Crystal; System; Functional; Remark; Nuclear quadrupole coupling constant C_Q of ¹⁷O [MHz]; EFG asymmetry parameter η
InGaZnO₄ (amorphous); "O atom (bonded to 1 In, 1 Ga and 2 Zn; 3.84 Å from the defect) at interstitial H (charge -1; as a hydroxyl; nearest metals Zn at 2.5 Å, Zn at 2.5 Å, Ga at 2.7 Å, In at 2.9 Å and Ga at 3.0 Å)"; DFT (r2SCAN); "such values missed their lab check; a learned potential made the glass; it may ionize in a larger cell; metals trap two of the electrons, and in HSE06 such forms are almost never as stable as charge +1"; -2.37; 0.80